Computed values

| Compound | Symmetry | Case | Method | Result |
|---|---|---|---|---|
| tetragonal Ru2NiAl3 | P4/mmm | +1.6% strain along [001], no Poisson relaxation | MS-B86bl | electronic density of states near the Fermi level (within about 0.2 eV) 0.539 states/eV per atom; elastic strain energy 2.903 meV atom⁻¹; uniaxial stress (+ tensile, − compressive) 5.023 GPa |
| trigonal Al4NP2Sb | P3m1 | - | LDA | electronic density of states near the Fermi level (within about 0.2 eV) 0.116 states/eV per atom |